Relaxed structures from a DFT study of an O vacancy near the interface of orthorhombic Hf0.5Zr0.5O2(100) on amorphous Al2O3

They can include metastable forms and reference structures, such as a clean host or a free molecule. Learned potentials proposed many of the starting structures, and made any amorphous part.

A periodic cell (Al54Hf25O180Zr25), relaxed in r2SCAN:
284
Lattice="11.3069 0 0 0.0483 11.343 0 0 0 24.4208" pbc="T T T"
O 6.264 1.512 0.132
O 1.422 3.422 0.148
O 8.596 6.175 0.142
O 3.565 8.194 0.095
O 4.521 10.755 0.089
O 4.763 4.543 0.152
O 8.988 2.167 0.438
O 7.554 9.054 0.386
O 10.109 10.135 0.395
O 11.123 6.478 0.509
O 1.846 11.001 0.512
Zr 6.509 10.965 0.931
Zr 4.182 6.422 0.998
Zr 1.935 1.665 1.122
Zr 8.86 4.288 1.121
Zr 11.127 8.354 1.228
Hf 5.585 2.994 1.441
Hf 1.093 5.094 1.393
Hf 7.574 7.319 1.467
Hf 3.286 9.753 1.464
Hf 9.915 0.662 1.557
O 3.809 1.85 1.779
O 10.656 4.049 2.033
O 5.976 6.205 2.062
O 1.569 8.629 2.062
O 8.206 11.085 2.054
O 9.491 7.965 2.433
O 0.455 1.169 2.496
O 7.336 3.429 2.504
O 2.821 5.682 2.485
O 5.136 10.221 2.475
O 6.058 1.269 2.747
O 3.896 8.026 2.714
O 1.653 3.441 2.766
O 8.386 5.713 2.768
O 10.611 10.313 2.861
O 4.901 3.997 3.148
O 0.397 6.421 3.085
O 2.676 10.958 3.114
O 9.434 1.827 3.214
O 7.138 8.554 3.158
Zr 4.373 0.659 3.739
Zr 8.848 9.697 3.728
Zr 11.177 2.933 3.774
Zr 6.613 5.158 3.803
Zr 2.141 7.45 3.769
Hf 7.59 1.845 4.058
Hf 3.106 4.118 4.082
Hf 9.896 6.406 4.059
Hf 5.353 8.68 4.084
Hf 0.839 10.923 4.098
O 3.206 2.057 4.611
O 10.03 4.376 4.647
O 5.444 6.614 4.625
O 0.971 8.883 4.643
O 7.744 11.136 4.656
O 0.17 1.306 5.125
O 6.96 3.56 5.13
O 2.437 5.843 5.103
O 9.238 8.124 5.103
O 4.71 10.412 5.129
O 5.83 1.319 5.392
O 1.339 3.576 5.398
O 8.107 5.862 5.36
O 3.583 8.144 5.374
O 10.386 10.395 5.429
O 8.86 2.044 5.827
O 4.372 4.306 5.816
O 11.151 6.59 5.803
O 6.623 8.857 5.824
O 2.119 11.107 5.833
Zr 1.97 1.815 6.405
Zr 8.761 4.11 6.392
Zr 4.248 6.378 6.39
Zr 11.031 8.65 6.403
Zr 6.526 10.919 6.408
Hf 9.998 0.638 6.723
Hf 5.512 2.893 6.732
Hf 0.978 5.163 6.713
Hf 7.789 7.438 6.71
Hf 3.283 9.71 6.744
O 6.101 6.264 7.227
O 3.804 1.734 7.301
O 10.598 3.995 7.292
O 1.562 8.596 7.292
O 8.339 10.836 7.319
O 0.475 1.125 7.735
O 7.275 3.425 7.74
O 2.751 5.678 7.691
O 9.548 7.963 7.769
O 5.066 10.213 7.813
O 6.162 1.166 8.049
O 8.473 5.684 7.984
O 3.925 7.965 8
O 10.672 10.216 8.029
O 1.631 3.404 8.055
O 9.416 1.775 8.489
O 4.911 3.991 8.486
O 0.394 6.294 8.452
O 7.182 8.514 8.462
O 2.703 10.818 8.503
Zr 6.643 5.17 9.008
Zr 2.145 7.388 9.008
Zr 4.407 0.592 9.06
Zr 11.126 2.877 9.054
Zr 8.865 9.721 9.086
Hf 0.842 10.825 9.298
Hf 7.623 1.856 9.42
Hf 3.118 4.006 9.369
Hf 9.902 6.398 9.355
Hf 5.401 8.585 9.409
O 5.385 6.542 9.823
O 3.199 1.972 9.949
O 0.943 8.812 9.912
O 10.079 4.371 10.005
O 7.716 11.176 9.978
O 2.466 5.73 10.237
O 0.201 1.194 10.308
O 7.037 3.592 10.342
O 9.313 8.116 10.42
O 4.748 10.337 10.523
O 8.074 5.892 10.551
O 10.312 10.442 10.632
O 5.742 1.358 10.737
O 1.313 3.483 10.735
O 3.534 8.065 10.67
O 6.791 8.895 11.019
O 8.89 2.017 11.18
O 4.373 4.224 11.235
O 11.134 6.605 11.186
O 2.112 10.913 11.202
Zr 1.876 1.554 11.546
Zr 4.106 6.272 11.644
Zr 11.072 8.757 11.649
Zr 8.623 4.162 11.666
Zr 6.522 10.867 11.718
Hf 0.791 5.044 11.912
Hf 7.886 7.42 11.965
Hf 3.398 9.54 12.122
Hf 10.008 0.609 12.18
Hf 5.323 2.732 12.246
O 5.914 6.831 12.345
O 10.447 4.107 12.678
O 2.355 5.911 12.743
O 8.449 10.677 12.707
O 3.416 1.962 12.788
O 1.512 8.527 12.795
O 0.38 1.632 12.95
O 7.09 3.392 12.991
O 8.324 5.708 13.116
O 9.676 8.08 13.121
O 11.119 10.351 13.117
O 6.113 0.92 13.241
O 5.203 9.793 13.197
O 3.818 7.696 13.442
O 7.386 8.259 13.835
O 9.409 1.956 13.932
O 1.355 3.865 13.93
Al 5.631 7.794 13.897
O 2.866 10.438 13.91
Al 10.953 2.961 13.973
Al 2.107 7.153 14.055
Al 8.671 9.507 14.081
Al 2.879 2.894 14.21
O 4.404 3.793 14.153
Al 1.197 9.909 14.199
Al 7.898 2.712 14.39
O 0.302 6.354 14.462
Al 10.171 7.345 14.727
Al 7.68 5.713 14.759
O 5.931 6.072 14.8
Al 6.382 0.333 14.872
Al 4.203 9.937 15.023
Al 4.472 5.169 15.213
O 1.569 8.413 15.294
O 7.766 10.552 15.256
Al 0.945 4.951 15.418
O 2.752 5.812 15.374
O 10.024 9.041 15.391
O 6.961 1.822 15.541
O 8.088 4.121 15.455
O 5.258 8.509 15.497
O 2.322 2.098 15.574
O 10.791 3.846 15.618
O 0.764 10.966 15.636
O 8.915 6.595 15.731
O 5.046 11.308 15.83
Al 1.632 0.891 16.524
O 3.213 9.925 16.538
Al 10.994 9.958 16.58
Al 9.363 3.939 16.708
Al 8.187 10.28 16.948
O 4.439 4.879 16.968
Al 6.098 8.117 17.006
Al 2.179 8.634 16.961
Al 7.297 1.966 17.243
O 1.137 5.245 17.232
O 9.045 2.289 17.347
O 7.837 8.603 17.316
O 6.646 6.43 17.436
O 9.783 10.874 17.422
Al 2.905 5.665 17.475
Al 4.316 10.967 17.514
Al 8.547 6.864 17.623
O 7.243 0.249 17.744
O 0.427 1.353 17.759
O 3.073 7.385 17.777
O 0.681 9.164 17.817
O 2.785 0.644 17.866
Al 5.92 4.851 17.944
O 5.322 9.377 17.929
O 6.415 3.19 18.011
O 8.968 5.076 18.006
Al 10.073 1.127 18.295
O 10.278 7.163 18.272
Al 0.181 5.868 18.603
O 5.034 0.162 19.079
Al 1.616 1.113 19.168
O 3.086 5.359 19.295
Al 11.287 8.342 19.318
Al 6.919 0.037 19.469
O 1.178 7.023 19.486
Al 4.995 9.245 19.628
O 1.663 2.878 19.714
O 5.803 4.928 19.712
O 10.215 2.159 19.786
O 10.82 4.784 19.817
O 7.89 6.789 19.832
Al 3.025 7.265 19.76
O 3.199 9.228 19.84
O 8.858 0.188 19.906
O 4.952 7.491 19.901
Al 8.999 5.164 20
O 0.504 11.198 19.959
Al 3.064 3.88 20.215
O 9.755 8.886 20.201
O 6.858 1.575 20.301
O 4.436 2.786 20.267
O 8.098 3.703 20.31
Al 0.088 3.248 20.417
Al 6.271 3.299 20.362
Al 6.217 6.437 20.428
O 6.51 9.926 20.362
O 2.713 0.576 20.519
Al 4.404 1.038 20.457
Al 8.622 1.989 20.613
Al 2.023 10.268 20.734
Al 10.26 10.577 20.677
O 0.77 8.977 20.959
Al 8.816 7.694 21.236
O 9.259 5.99 21.635
O 2.959 7.207 21.776
O 4.996 0.228 21.938
O 2.546 4.309 21.915
O 0.255 2.796 22.12
Al 6.321 10.2 22.11
O 6.234 3.285 22.216
O 6.156 6.136 22.198
O 7.608 8.559 22.245
O 8.816 2.039 22.366
O 0.434 6.371 22.431
Al 0.243 8.134 22.403
O 2.724 10.141 22.418
O 10.296 10.601 22.423
O 5.202 8.864 22.538
Al 2.1 5.91 22.617
Al 3.493 8.577 22.792
Al 1.835 2.993 22.905
O 9.846 8.037 22.924
Al 3.661 0.132 23.119
Al 6.003 4.691 23.264
Al 10.053 6.021 23.307
Al 6.341 7.638 23.262
O 7.474 10.927 23.26
O 2.792 1.625 23.38
Al 7.379 2.331 23.408
Al 10.229 2.491 23.405
Al 8.833 9.626 23.457
O 10.046 4.247 23.774
O 0.819 8.953 23.816
Al 0.274 10.708 23.814
O 11.2 1.135 24.229
O 2.424 5.838 24.338
O 7.148 3.891 24.378

A periodic cell (Al54Hf25O180Zr25, charge +2), relaxed in r2SCAN:
284
Lattice="11.3069 0 0 0.0483 11.343 0 0 0 24.4208" pbc="T T T"
O 6.217 1.5 0.083
O 1.357 3.402 0.145
O 4.741 4.613 0.128
O 8.49 6.236 0.086
O 3.757 8.088 0.095
O 4.466 10.737 0.085
O 6.774 8.576 0.324
O 10.084 10.061 0.308
O 8.942 2.162 0.443
O 11.03 6.453 0.51
O 1.817 10.971 0.529
Zr 6.414 10.981 0.958
Zr 1.899 1.653 1.132
Zr 8.812 4.297 1.105
Zr 4.037 6.336 1.16
Zr 11.127 8.337 1.209
Hf 5.556 2.98 1.434
Hf 0.99 5.055 1.411
Hf 9.867 0.615 1.529
Hf 3.272 9.702 1.465
Hf 7.674 7.339 1.612
O 3.784 1.856 1.77
O 6.006 6.239 1.909
O 8.178 10.885 1.936
O 10.584 3.997 2.029
O 1.582 8.546 2.021
O 0.409 1.145 2.488
O 7.293 3.418 2.507
O 2.728 5.649 2.523
O 9.49 7.965 2.45
O 5.093 10.19 2.486
O 6.049 1.227 2.696
O 3.857 7.982 2.747
O 1.594 3.418 2.77
O 8.379 5.681 2.782
O 10.606 10.282 2.812
O 4.847 4.054 3.083
O 0.351 6.393 3.081
O 2.655 10.928 3.091
O 9.37 1.736 3.188
O 7.142 8.559 3.212
Zr 4.348 0.631 3.741
Zr 11.126 2.89 3.781
Zr 6.582 5.135 3.799
Zr 2.088 7.438 3.821
Zr 8.861 9.706 3.773
Hf 7.553 1.848 4.083
Hf 3.061 4.081 4.111
Hf 9.89 6.376 4.115
Hf 5.33 8.667 4.107
Hf 0.814 10.922 4.091
O 3.182 2.033 4.59
O 10.005 4.35 4.648
O 5.42 6.591 4.581
O 0.929 8.88 4.619
O 7.708 11.134 4.621
O 0.137 1.291 5.123
O 6.922 3.573 5.125
O 2.41 5.82 5.112
O 9.223 8.114 5.118
O 4.682 10.404 5.13
O 5.806 1.318 5.371
O 1.318 3.551 5.403
O 8.089 5.852 5.361
O 3.565 8.127 5.383
O 10.355 10.392 5.406
O 8.83 2.041 5.81
O 4.349 4.287 5.793
O 11.148 6.581 5.804
O 6.588 8.845 5.832
O 2.093 11.091 5.816
Zr 1.948 1.793 6.422
Zr 8.739 4.108 6.416
Zr 4.23 6.364 6.403
Zr 11.006 8.653 6.426
Zr 6.502 10.913 6.418
Hf 9.971 0.637 6.734
Hf 5.487 2.887 6.749
Hf 0.967 5.144 6.737
Hf 7.77 7.433 6.724
Hf 3.263 9.705 6.759
O 6.081 6.253 7.212
O 3.787 1.726 7.286
O 10.578 3.992 7.289
O 1.543 8.588 7.279
O 8.32 10.823 7.299
O 0.455 1.121 7.732
O 7.259 3.421 7.742
O 2.748 5.667 7.696
O 9.54 7.957 7.773
O 5.053 10.211 7.813
O 6.146 1.164 8.041
O 8.454 5.686 7.985
O 3.908 7.964 8.003
O 10.653 10.22 8.023
O 1.612 3.403 8.061
O 0.387 6.289 8.449
O 9.398 1.774 8.476
O 4.894 3.99 8.474
O 7.172 8.509 8.459
O 2.686 10.822 8.492
Zr 6.631 5.169 9.019
Zr 2.134 7.389 9.021
Zr 4.395 0.589 9.073
Zr 11.111 2.876 9.069
Zr 8.848 9.72 9.103
Hf 0.828 10.831 9.307
Hf 7.61 1.859 9.431
Hf 3.106 4.008 9.383
Hf 9.896 6.399 9.365
Hf 5.393 8.588 9.419
O 5.379 6.545 9.819
O 3.189 1.972 9.939
O 0.939 8.819 9.905
O 10.065 4.374 9.994
O 7.712 11.183 9.97
O 2.454 5.738 10.247
O 0.196 1.204 10.311
O 7.02 3.599 10.35
O 9.316 8.123 10.424
O 4.744 10.343 10.521
O 8.069 5.902 10.551
O 10.312 10.45 10.634
O 5.741 1.36 10.737
O 1.311 3.49 10.741
O 3.535 8.07 10.673
O 6.8 8.91 11.008
O 8.89 2.026 11.17
O 4.371 4.237 11.218
O 11.137 6.613 11.183
O 2.107 10.921 11.196
Zr 1.874 1.561 11.558
Zr 8.626 4.175 11.672
Zr 4.115 6.281 11.652
Zr 11.078 8.77 11.657
Zr 6.522 10.878 11.731
Hf 0.807 5.062 11.916
Hf 7.895 7.436 11.969
Hf 3.401 9.551 12.123
Hf 10.005 0.623 12.188
Hf 5.338 2.755 12.237
O 5.922 6.853 12.343
O 10.456 4.126 12.668
O 8.452 10.686 12.705
O 3.43 1.988 12.771
O 2.372 5.923 12.755
O 1.522 8.544 12.794
O 0.377 1.646 12.956
O 7.097 3.419 12.988
O 8.34 5.73 13.109
O 9.695 8.099 13.136
O 11.125 10.368 13.125
O 5.216 9.809 13.188
O 6.14 0.945 13.252
O 3.828 7.719 13.448
O 7.404 8.274 13.844
O 9.401 1.987 13.935
O 1.367 3.872 13.936
Al 5.642 7.816 13.899
O 2.883 10.461 13.909
Al 10.951 2.987 13.969
O 4.432 3.83 14.128
Al 2.125 7.169 14.06
Al 8.688 9.528 14.088
Al 2.91 2.926 14.194
Al 1.214 9.931 14.2
Al 7.888 2.743 14.398
O 0.332 6.374 14.469
Al 7.69 5.761 14.745
Al 10.208 7.374 14.737
O 5.946 6.111 14.805
Al 6.408 0.37 14.889
Al 4.228 9.959 15.016
Al 4.507 5.183 15.221
O 1.588 8.432 15.294
O 7.808 10.599 15.265
O 8.065 4.168 15.446
Al 0.971 4.964 15.419
O 2.783 5.817 15.392
O 10.046 9.069 15.414
O 5.292 8.543 15.498
O 6.944 1.874 15.57
O 2.419 2.116 15.572
O 10.792 3.892 15.606
O 0.803 10.992 15.644
O 8.949 6.608 15.735
O 5.081 11.315 15.842
Al 1.717 0.907 16.502
O 3.249 9.927 16.539
Al 11.039 9.981 16.588
Al 9.355 4.026 16.667
O 4.494 4.895 16.982
Al 6.145 8.154 16.996
Al 2.217 8.632 16.954
Al 8.244 10.328 16.953
O 1.172 5.229 17.239
Al 7.303 2.018 17.268
O 9.059 2.367 17.287
O 7.888 8.647 17.318
O 6.677 6.477 17.45
O 9.846 10.943 17.44
Al 2.938 5.658 17.469
Al 4.357 10.961 17.518
Al 8.578 6.896 17.604
O 0.525 1.444 17.719
O 7.312 0.297 17.768
O 3.092 7.38 17.794
O 0.715 9.154 17.811
O 2.831 0.636 17.87
Al 5.956 4.909 17.991
O 8.926 5.1 18.011
O 5.356 9.374 17.955
Al 10.166 1.258 18.127
O 6.444 3.226 18.118
O 10.312 7.133 18.28
Al 0.219 5.838 18.612
O 5.072 0.185 19.064
Al 1.678 1.11 19.163
O 3.119 5.348 19.305
Al 0.038 8.326 19.298
Al 6.941 0.026 19.478
O 1.202 6.988 19.514
Al 5.012 9.223 19.647
O 10.206 2.054 19.748
O 1.67 2.855 19.758
O 10.817 4.72 19.773
O 5.858 4.975 19.784
Al 3.046 7.245 19.759
O 3.225 9.207 19.843
O 7.887 6.814 19.874
O 0.575 11.187 19.917
Al 9.006 5.132 19.967
O 4.965 7.48 19.97
O 8.763 0.105 20.082
O 9.823 8.901 20.138
Al 3.065 3.875 20.232
O 6.824 1.561 20.333
O 4.455 2.812 20.255
Al 6.304 3.3 20.297
O 8.148 3.652 20.306
Al 4.46 1.068 20.445
Al 0.06 3.185 20.394
O 6.481 9.95 20.399
O 2.773 0.567 20.535
Al 6.246 6.471 20.525
Al 8.612 1.915 20.621
Al 10.308 10.601 20.589
Al 2.065 10.257 20.723
O 0.824 8.962 20.951
Al 8.919 7.688 21.154
O 9.295 5.975 21.599
O 2.975 7.185 21.832
O 5.019 0.312 21.989
O 2.56 4.28 21.95
O 0.203 2.775 22.116
Al 6.311 10.334 22.116
O 6.258 3.339 22.184
O 7.777 8.643 22.171
O 8.784 1.99 22.384
O 0.46 6.312 22.45
O 6.172 6.274 22.419
Al 0.358 8.076 22.378
O 2.761 10.111 22.424
O 10.4 10.647 22.352
O 5.256 8.916 22.478
Al 2.125 5.871 22.66
O 9.941 8.045 22.832
Al 3.564 8.557 22.802
Al 1.786 2.972 22.899
Al 3.637 0.143 23.108
Al 6.528 7.885 23.15
Al 9.053 9.715 23.198
Al 5.981 4.68 23.262
Al 10.042 6.017 23.278
O 2.728 1.602 23.399
Al 7.36 2.357 23.404
Al 10.194 2.474 23.413
O 7.506 10.765 23.404
O 9.978 4.244 23.769
O 0.868 8.915 23.818
Al 0.335 10.688 23.809
O 11.156 1.098 24.241
O 7.092 3.881 24.4
O 2.356 5.83 24.404

A periodic cell (Al54Hf25O180Zr25, charge -2), relaxed in r2SCAN:
284
Lattice="11.3069 0 0 0.0483 11.343 0 0 0 24.4208" pbc="T T T"
O 8.585 6.174 0.113
O 3.393 8.228 0.061
O 4.555 10.746 0.076
O 6.35 1.397 0.189
O 1.439 3.425 0.158
O 4.69 4.353 0.258
O 9.028 2.173 0.45
O 7.956 9.083 0.436
O 10.254 10.217 0.414
O 11.103 6.5 0.51
O 1.915 11.004 0.507
Zr 6.574 10.7 0.885
Zr 4.303 6.508 0.961
Zr 1.965 1.669 1.127
Zr 8.859 4.313 1.127
Zr 11.153 8.366 1.253
Hf 1.143 5.118 1.385
Hf 7.556 7.373 1.409
Hf 5.613 2.916 1.456
Hf 3.387 9.724 1.463
Hf 9.946 0.689 1.575
O 3.827 1.787 1.819
O 10.672 4.054 2.029
O 6.035 6.117 2.018
O 1.582 8.651 2.08
O 8.233 11.116 2.084
O 0.49 1.177 2.504
O 7.394 3.425 2.531
O 2.834 5.693 2.504
O 9.554 7.979 2.503
O 5.168 10.277 2.552
O 8.417 5.745 2.748
O 3.914 8.033 2.733
O 1.684 3.44 2.758
O 6.063 1.324 2.866
O 10.637 10.334 2.884
O 0.416 6.423 3.09
O 7.171 8.579 3.149
O 2.695 10.938 3.136
O 9.474 1.83 3.25
O 4.935 3.968 3.187
Zr 2.165 7.445 3.75
Zr 8.871 9.721 3.717
Zr 4.386 0.666 3.754
Zr 11.199 2.957 3.76
Zr 6.634 5.154 3.758
Hf 9.901 6.439 4.044
Hf 7.614 1.857 4.071
Hf 3.133 4.143 4.055
Hf 5.375 8.699 4.072
Hf 0.879 10.926 4.096
O 3.206 2.074 4.635
O 5.459 6.617 4.61
O 10.039 4.386 4.65
O 0.987 8.887 4.663
O 7.768 11.142 4.695
O 0.201 1.317 5.133
O 2.457 5.856 5.119
O 9.248 8.146 5.132
O 6.981 3.572 5.154
O 4.727 10.416 5.17
O 5.849 1.322 5.447
O 1.341 3.601 5.394
O 8.126 5.881 5.356
O 3.603 8.153 5.379
O 10.405 10.408 5.443
O 4.377 4.315 5.837
O 11.162 6.6 5.815
O 6.634 8.856 5.833
O 8.887 2.06 5.858
O 2.139 11.116 5.858
Zr 1.988 1.837 6.387
Zr 8.778 4.128 6.376
Zr 4.271 6.385 6.369
Zr 11.051 8.661 6.392
Zr 6.546 10.924 6.414
Hf 10.027 0.648 6.717
Hf 5.534 2.909 6.73
Hf 0.999 5.179 6.702
Hf 7.813 7.447 6.7
Hf 3.309 9.715 6.74
O 6.12 6.268 7.23
O 3.817 1.745 7.324
O 10.615 4.007 7.304
O 1.581 8.601 7.306
O 8.362 10.848 7.342
O 0.494 1.137 7.747
O 2.769 5.69 7.699
O 7.295 3.434 7.755
O 9.565 7.973 7.786
O 5.085 10.217 7.839
O 8.491 5.693 7.985
O 3.946 7.971 8.004
O 10.694 10.221 8.034
O 6.18 1.172 8.068
O 1.65 3.415 8.05
O 9.437 1.78 8.508
O 4.93 3.999 8.502
O 0.41 6.3 8.465
O 7.197 8.521 8.473
O 2.721 10.818 8.521
Zr 11.141 2.888 9.042
Zr 6.656 5.182 9
Zr 2.16 7.398 8.999
Zr 4.417 0.606 9.053
Zr 8.884 9.73 9.077
Hf 9.913 6.41 9.349
Hf 0.858 10.831 9.295
Hf 7.637 1.867 9.414
Hf 3.129 4.019 9.356
Hf 5.412 8.595 9.406
O 5.393 6.549 9.829
O 0.952 8.818 9.922
O 3.212 1.986 9.96
O 10.091 4.38 10.015
O 7.729 11.183 9.99
O 2.478 5.736 10.238
O 0.209 1.196 10.315
O 7.047 3.6 10.345
O 9.317 8.121 10.429
O 4.756 10.345 10.54
O 8.081 5.9 10.55
O 10.319 10.446 10.633
O 5.751 1.368 10.735
O 1.319 3.489 10.728
O 3.54 8.074 10.674
O 6.792 8.899 11.032
O 8.897 2.023 11.19
O 4.378 4.232 11.246
O 11.136 6.613 11.194
O 2.123 10.918 11.212
Zr 1.886 1.56 11.536
Zr 4.108 6.277 11.642
Zr 11.073 8.759 11.646
Zr 8.628 4.169 11.659
Zr 6.533 10.873 11.707
Hf 0.789 5.045 11.903
Hf 7.888 7.422 11.965
Hf 3.409 9.545 12.124
Hf 10.02 0.614 12.173
Hf 5.325 2.731 12.239
O 5.914 6.834 12.348
O 10.448 4.11 12.681
O 2.346 5.922 12.736
O 8.454 10.684 12.717
O 3.419 1.966 12.791
O 1.513 8.53 12.797
O 0.395 1.635 12.948
O 7.094 3.381 12.986
O 8.317 5.706 13.117
O 9.672 8.081 13.124
O 11.121 10.352 13.115
O 6.094 0.91 13.23
O 5.207 9.787 13.219
O 3.815 7.695 13.444
O 7.383 8.256 13.836
O 9.428 1.946 13.924
O 1.355 3.878 13.917
Al 5.629 7.796 13.899
O 2.865 10.439 13.914
Al 10.963 2.961 13.968
Al 2.099 7.157 14.052
Al 8.666 9.503 14.081
Al 2.873 2.901 14.203
O 4.394 3.798 14.162
Al 1.196 9.908 14.195
Al 7.915 2.698 14.372
O 0.284 6.359 14.467
Al 10.147 7.338 14.735
Al 7.673 5.7 14.763
O 5.921 6.061 14.797
Al 6.375 0.304 14.853
Al 4.196 9.93 15.028
Al 4.45 5.178 15.215
O 1.559 8.417 15.292
O 7.751 10.523 15.263
O 8.108 4.105 15.432
Al 0.936 4.957 15.414
O 2.73 5.821 15.361
O 10.011 9.037 15.391
O 6.998 1.777 15.503
O 5.246 8.497 15.505
O 2.288 2.107 15.557
O 10.798 3.833 15.613
O 0.747 10.968 15.627
O 8.89 6.593 15.737
O 5.041 11.305 15.827
Al 1.598 0.904 16.511
O 3.2 9.926 16.537
Al 10.978 9.961 16.573
Al 9.365 3.911 16.705
O 4.396 4.888 16.966
Al 6.072 8.11 17.024
Al 2.16 8.64 16.963
Al 8.172 10.259 16.959
Al 7.307 1.937 17.207
O 1.114 5.249 17.23
O 9.049 2.263 17.343
O 7.806 8.59 17.333
O 6.617 6.413 17.421
O 9.768 10.861 17.427
Al 2.876 5.669 17.494
Al 4.301 10.976 17.515
O 7.234 0.235 17.741
O 0.399 1.368 17.746
Al 8.506 6.842 17.669
O 2.761 0.655 17.837
O 6.408 3.195 17.846
O 3.042 7.388 17.778
O 0.66 9.17 17.809
Al 5.897 4.822 17.914
O 5.282 9.376 17.937
O 8.997 5.051 17.998
Al 10.056 1.108 18.335
O 10.249 7.175 18.25
Al 0.137 5.871 18.593
O 5.022 0.219 19.049
Al 1.603 1.138 19.143
O 3.052 5.363 19.303
Al 11.233 8.348 19.3
Al 6.879 0.058 19.466
O 1.132 7.034 19.47
Al 4.964 9.201 19.639
O 1.648 2.895 19.696
O 5.8 4.879 19.669
O 10.192 2.193 19.794
O 10.809 4.798 19.837
O 7.899 6.737 19.753
Al 2.976 7.262 19.777
O 3.167 9.229 19.841
O 8.859 0.21 19.899
O 4.924 7.448 19.869
O 0.474 11.232 19.92
Al 8.987 5.157 20.022
Al 3.045 3.889 20.232
O 9.69 8.904 20.181
O 6.844 1.604 20.284
O 4.414 2.792 20.317
O 6.489 9.915 20.305
Al 0.083 3.259 20.429
O 8.07 3.715 20.363
Al 6.212 6.402 20.392
O 2.696 0.587 20.474
Al 4.392 1.032 20.468
Al 6.242 3.315 20.491
Al 8.605 1.997 20.635
Al 1.987 10.297 20.707
Al 10.26 10.578 20.681
O 0.702 9.019 20.92
Al 8.736 7.696 21.238
O 9.225 6.006 21.637
O 2.837 7.236 21.733
O 4.983 0.159 21.906
O 2.502 4.332 21.909
O 0.261 2.795 22.122
O 6.056 5.955 22.1
O 7.322 8.294 22.097
Al 6.307 10.016 22.069
O 6.187 3.221 22.301
O 8.801 2.018 22.392
O 0.365 6.397 22.427
Al 0.177 8.156 22.366
O 5.02 8.822 22.44
O 2.616 10.212 22.413
O 10.364 10.681 22.427
Al 2.046 5.931 22.631
O 9.753 8.161 22.814
Al 3.323 8.603 22.791
Al 1.843 3.002 22.921
Al 3.679 0.127 23.128
Al 6.068 7.461 23.15
O 7.503 10.751 23.151
Al 10.02 5.995 23.311
O 2.825 1.64 23.359
Al 10.24 2.484 23.418
Al 5.874 4.654 23.353
Al 7.376 2.317 23.47
Al 9.011 9.739 23.507
O 10.044 4.241 23.761
O 0.796 8.935 23.777
Al 0.407 10.742 23.818
O 11.266 1.171 24.236
O 2.396 5.849 24.327
O 7.133 3.876 24.415
